DFT results

| formula | symmetry | system | method | d(Te–Si) for the 4 closest Si atoms [Å] | k_stretch(Te–Si) for the 4 nearest Si atoms [eV/Å²] |
|---|---|---|---|---|---|
| 3C-silicon carbide | F4̄3m, #216 | substitutional Te on the C site, charge state +1, 1 unpaired electron | r2SCAN | 2.36 | 13.7 |